[DFT-r2SCAN] rhombohedral aluminium fluoride, Al-site Fe (Fe_{Al}): net atomic charge of Fe from Bader analysis, defect charge state +2 = 2.30 e, net atomic charge of Fe from Bader analysis, defect charge state +1 = 2.26 e, net atomic charge of Fe from Bader analysis, defect charge state 0 = 2.15 e, net atomic charge of Fe from Bader analysis, defect charge state -1 = 1.61 e
[r2SCAN ΔSCF on r2SCAN+rVV10 geometries] clean m-ZrO₂(1̄11), surface Zr atom (bonded to 6 O and H, and to Si of the adsorbate; 1.3 Å below the adsorbate-free surface's top heavy atom) beside reacted Si2H6 (split into SiH3 (on O) and SiH3 (on Zr)), at a coverage of 0.75/nm² (remark: its lab check passed, but had no case like this; other products may be lower; less sure for a transition metal in a compound): initial-state term of ΔE_B(Zr 3d5/2) relative to the substrate line = 0.05 eV
[r2SCAN+rVV10] bare RuAl(110), Ga atom (in ClGa; bonded to Cl, and to 2 Ru of the surface) of reacted GaCl3 (split into ClGa (on Ru) and 2 × Cl (on Al and Ru)), coverage 1.00 per nm² (remark: other products may be lower): Ga-Cl bond distance = 2.13 Å, closest Ga–Ru contact distance to the surface = 2.38 Å, distance from Ga to the farthest surface Ru atom bonded to it = 2.51 Å, height h above the top non-H atom of the adsorbate-free slab = 2.0 Å
[DFT-HSE06] Al on Ga's site with added H near the interface of amorphous Al2O3 on amorphous InGa3Zn2O8, 0.3 Å into the amorphous InGa3Zn2O8 from interface 1 (remark: one site in one model; not checked against measurements): reaction energy for defect passivation using H₂ molecules as source or sink of atoms, Fermi level at the middle of the amorphous InGa₃Zn₂O₈ band gap (exothermic negative) = -1.90 eV
[DFT-r2SCAN] α-germanium, P on a lattice site neighboring a F interstitial (P_{Ge}–Fᵢ), at the measured lattice, charge 0, C3v symmetry, atom: the defect's F, with 4 Ge as neighbours (remark: the cell may be too small): highest local vibrational mode (LVM) frequency with only this atom allowed to move = 276 cm-1, middle principal Einstein frequency of the atom with the rest of the lattice held fixed = 219 cm-1, lowest principal Einstein frequency of the atom with the rest of the lattice held fixed = 217 cm-1
[DD-PBE0 on HSE06 geometries] cubic yttria (Ia3̄, #206), Y-site vacancy (V_{Y}), net charge -2, electron spin 1/2, host Y site with 6 bonds to O averaging 2.28 Å, symmetry close to C1 (remark: this charge is never the stable one): total spin population on the O atoms = 1.02 electrons, total spin population on the Y atoms = -0.02 electrons
[r2SCAN+rVV10] sphalerite-type GaN with Hf occupying 6.25% of the cation sublattice and compensating vacancies occupying 2.08% of it, fully relaxed Ga₄₄Hf₃N₄₈ supercell, one special quasi-random structure: ECN of Ga = 4.0, mean Ga bond length = 1.947 Å, ECN of Hf = 3.9, mean Hf bond length = 2.031 Å, ECN of N = 3.9, mean N bond length = 1.951 Å
[DFT-r2SCAN] niobium monocarbide (NbC) (Fm3̄m, #225), Al diffusion via vacancies, substituting for Nb, as a complex with a vacant Nb site (remark: this method missed its lab check): diffusion activation energy at constant vacancy concentration = 4.59 eV
[PBEsol on r2SCAN geometries] titanium trialuminide (TiAl₃) (I4/mmm, #139), Si diffusion via vacancies, substituting for Al, as a complex with a vacant Al site (remark: not checked against measurements; an upper bound; activation energies built on it missed their lab check): migration barrier within the (001) plane = 0.90 eV, E_m (3D), upper bound = 1.18 eV, maximum saddle-point energy of the dopant-moving jumps, with the lowest dopant–vacancy pair as zero = 0.89 eV
[CCSD(T)//ωB97X-D3(BJ)] gaseous pyrazine (remark: not checked against measurements; more diffuse functions might bind the anion more; the ion is at best metastable): vertical electron detachment energy of the anion = 0.03 eV
[harmonic transition-state theory on r2SCAN+rVV10//rev-vdW-DF2] reaction TaCp(CO)4* + H* → Ta(CO)4* + CpH* on Al-terminated Al3Ta(110) (remark: the same calculation in rev-vdW-DF2 missed its lab check on barriers; the surface itself rearranges; only an estimate, as no saddle converged): base-10 logarithm of the per-site forward rate constant in s⁻¹ at 200 °C and unit coverages = -8.1, base-10 logarithm of the per-site forward rate constant in s⁻¹ at 300 °C and unit coverages = -4.3, base-10 logarithm of the per-site forward rate constant in s⁻¹ at 400 °C and unit coverages = -1.5, common logarithm of the rate constant of the back reaction in s⁻¹ per site, at 300 °C and unit coverages = -11.5
[HSE06 on r2SCAN+rVV10 geometries] polar orthorhombic (Pca21) HfO₂ with Al on 3.12% of the cation sites and Nb on 3.12% of the cation sites, stress-free, single Hf₃₀AlNbO₆₄ special quasirandom structure, lowest-barrier path found without constraints for polarization reversal in 32 formula units: calculated electronic band gap (at the transition state) = 4.87 eV
[DFT-PBEsol] pseudomorphic Os/Pd(100) (remark: the same calculation in r2SCAN+rVV10 missed its lab check on wetting): incremental formation energy per atom of layer 1 vs. unstrained bulk metal (negative values indicate wetting) = 1.49 eV, layer-resolved formation energy per atom, ML 2, relative to unstrained bulk metal = -0.26 eV, layer-resolved formation energy per atom, ML 3, relative to unstrained bulk metal = 0.40 eV, first-monolayer wetting energy per unit area relative to the bulk metal (negative = wetting) = 3.18 J/m², E_b(1 ML) = (E_slab + N E_atom − E_ML/slab)/N = 7.97 eV, burial energy per atom of the first monolayer, below the substrate's top layer = -1.04 eV
[r2SCAN on r2SCAN+rVV10 geometries] a-Si:H with C_H = 10 at.% (simulation cell: H₁₂Si₁₀₈), one CH4 molecule, energetically preferred site in one glass model, centered 2.51 Å from the nearest atom of the unperturbed network, closest approach H–H at 2.25 Å (remark: not checked against measurements; a learned potential made the glass): binding energy of the dissolved species in the host (free gas as zero, negative if bound) = 0.12 eV
[DFT-PBEsol] titanium disilicide (TiSi₂) (Fddd, #70), random distribution of Ge on the Si sublattice, defect-to-lattice-site ratio 11.9:100, corresponding to 18% of the silicon positions: density of states at the Fermi level = 0.39 states/(eV atom)
[PBE0-D3(BJ)//ωB97X-D3(BJ)] the gas-phase dissociative ionization e⁻ + SnH(NMe2)2 → SnH(NMe2) + NMe2⁺ + 2 e⁻ (remark: not checked against measurements; a ground state's spin is unsure; the ion is taken intact, though it has a lower isomer): 0 K thermochemical threshold energy = 9.67 eV
[PBEsol + Landauer transport] Σ5 (310)[001] symmetric tilt grain boundary in fluorite CoSi2 (remark: the same calculation in r2SCAN missed its lab check on pure metals' clean boundaries; a lower structure may exist): area-specific resistance = 2.23 fΩ m², average reflection probability R = 64.3 %, Landauer conductance per unit area = 0.2884 ×10¹⁵ S/m²
[RPBE on r2SCAN+rVV10 geometries] single Mn atom on unsupported 1H-phase WSe₂ monolayer with one W atom removed (remark: the same calculation in r2SCAN+rVV10 missed its lab check): binding strength at the deepest site, measured from the isolated atom (positive if bound) = 7.12 eV, ΔE_TS for atom permeation, referenced to the gas-phase atom = -6.93 eV, relative energy of the deepest site (zero: adatom on pristine sheet) = -7.20 eV, ΔE_TS for passing through the sheet (ref. adatom on pristine sheet) = -7.02 eV
[PBE0-D3(BJ)//ωB97X-D3(BJ)] the gas-phase dissociative ionization e⁻ + MoF(OH) → MoF⁺ + OH + 2 e⁻ (remark: not checked against measurements): 0 K thermochemical threshold energy = 12.12 eV
[DFT-PBEsol] Al₃Ni₂ (P3̄m1, #164), Si interstitial (Siᵢ) (remark: not checked against measurements): formation energy relative to the most stable Si site in the extreme Ni-rich limit, where a native defect has zero formation energy = 1.55 eV, formation energy relative to the most stable Si site in the extreme Al-rich limit, where a native defect has zero formation energy = 0.97 eV, formation energy above that of the most favorable Si site, for chemical potentials at the middle of their allowed range = 1.25 eV
[r2SCAN+rVV10] rock salt-type AlN:Er (25% of cations), fully relaxed Al₃₆Er₁₂N₄₈ supercell, one special quasi-random structure: cell volume per cation = 20.03 Å³
[PBEsol + Landauer transport] interstitial hydrogen impurity in an asymmetric Σ75 coincidence boundary of fcc copper, (3 4̄ 0)/(2 1̄1 10), 52.2°, site ranked 137 of 151 by stability with a machine-learned interatomic potential (1 = most stable), 1.04 solute atoms/nm² (remark: the same calculation in r2SCAN missed its lab check on pure metals' clean boundaries): solute-induced increase in specific grain boundary resistance = 0.026 fΩ m², area-specific resistance = 0.221 fΩ m², average reflection probability R = 20.5 %, Landauer conductance per unit area = 0.9290 ×10¹⁵ S/m²
[PBE0-D3(BJ) on r2SCAN+rVV10 geometries] organosilicate glass (SiCOH) in porous form (methyl:Si = 2:3, cell formula Si₂₇C₁₈O₄₅H₅₄), reaction Si-O + HBr → Si-Br + H-O of one molecule with one Si-O bond, scission of one 1.64 Å bond chosen for its low-lying transition state, with 3 O and 1 C around the attacked silicon and 2 Si subtending 128° at the leaving oxygen (remark: not checked against measurements; the glass is a bond-switching model): encounter complex energy relative to the infinitely separated molecule and glass = -0.36 eV
[scalar-relativistic Hartree-Fock] isolated system of one neutral hydrogen atom and one neutral lithium atom, lowest electronic state found, relative to the separated-atom limit (remark: not checked against measurements): E_int at R = 0.05 Å = 692.5 eV, E_int at R = 0.07 Å = 452.2 eV, E_int at R = 0.1 Å = 277.7 eV, E_int at R = 0.125 Å = 200.2 eV, E_int at R = 0.15 Å = 151.2 eV, E_int at R = 0.2 Å = 95.12 eV
[HSE06 ΔSCF on r2SCAN+rVV10 geometries] amorphous HfO₂ with 6.7 OH groups/nm², Cl atom (bonded to Hf of the surface) of reacted Si(nPr)Cl3 (split into C3H7Cl2Si (on O) and Cl (on Hf)), at a coverage of 0.84/nm² (remark: its lab check passed, but had no case like this; one small patch, and a learned potential made the glass; other products may be lower): Cl 2p3/2 core-level binding energy (CLBE, from the surface's pre-adsorption vacuum level, aligned to one measured peak) = 202.80 eV
[DFT-r2SCAN] low-density a-InGaZnO₄ (ρ = 4.75 g/cm³), In atom (bonded to 4 O; 3.33 Å from the defect) at interstitial H (charge +1; as a hydroxyl; nearest metals In at 2.8 Å, In at 2.8 Å, Ga at 2.8 Å, In at 2.9 Å and Ga at 2.9 Å) (remark: such values missed their lab check, which had only other elements; a learned potential made the glass): ¹¹⁵In NMR quadrupolar coupling parameter C_Q = -112 MHz, quadrupolar asymmetry parameter η_Q = 0.47
[HSE06 on r2SCAN geometries] amorphous In-Ga-Zn oxide (In:Ga:Zn = 2:3:1), O atom (bonded to 4 In at 2.07 to 2.33 Å), defect-free, quenched sample 1 (remark: such values missed their lab check; a learned potential made the glass): ¹⁷O quadrupole coupling C_Q (eQV_zz/h) = -2.52 MHz
[PBE0-D3(BJ)//ωB97X-D3(BJ)] gas-phase dissociative ionization e⁻ + 1,2,4,5-C6H2F4 → C6H2F3⁺ (SMILES Fc1[c]cc(F)c(F)c1) + F + 2 e⁻, parent molecule: 1,2,4,5-tetrafluorobenzene: 0 K thermochemical threshold energy = 14.37 eV
[r2SCAN on r2SCAN+rVV10 geometries] bare W(110), Mo atom (in ClMo; bonded to Cl, and to 4 W of the surface) of the adsorbed product of the step MoCl3* → MoCl2* + Cl* (earlier: MoCl5 dissociates at its bond to Cl, then the fragment gives Cl to the face), coverage 0.88 per nm² (remark: one Cl had left the Mo atom beforehand, which the equation doesn't show; the product may have lower forms): ground-state partial charge on Mo from Bader analysis = 0.10 e, atoms-in-molecules (AIM) charge on Mo with the core vacancy present and its charge counted = -0.23 e, change in adsorbate Bader electron population from the ground state to the core-hole state (overestimates electron transfer) = 1.31
[RPBE//r2SCAN+rVV10] fluorinated anatase TiO₂(101) at an F density of 10.3 per nm², reaction Ti* + F* + Hhfac(g) → Ti(hfac)* + HF(g) at a top Ti atom (originally bonded to 4 O and 2 F), A = 1.16 nm² per surface cell (remark: not checked against measurements): reaction energy of the ligand's uptake = 1.32 eV
[rev-vdW-DF2//r2SCAN+rVV10] OH-covered SiO₂ (101) surface (α-cristobalite model) with 4.9 (Si-O)3Si-OH groups per nm², etch step (*O)3Si(OH) + SF4(g) → (*O)3SiF + SF3(OH)(g) (SF4 replacing OH), A = 1.63 nm² per surface cell (remark: r2SCAN+rVV10 missed its lab check on barriers): activation energy from the adsorbed state = 0.78 eV, transition-state energy relative to the separated reactants = 0.40 eV, E_TS − E_products(ads) = 0.84 eV, overall energy barrier, desorption included (largest energy rise from any state to any later state) = 0.78 eV
[r2SCAN with semicore states] amorphous InGaZnO_x (In/Ga/Zn molar ratio 3/1/2), O atom (bonded to 2 In, 1 Ga and 1 Zn at 1.84 to 2.60 Å), non-defective cell, melt-quench realization 4 (remark: such values missed their lab check; a learned potential made the glass): ¹⁷O quadrupole coupling C_Q (eQV_zz/h) = 4.24 MHz